Calculated properties

Gd₅Ga₂Al in I4/mcm | PBE+U | ΔE_f: -0.39 eV atom⁻¹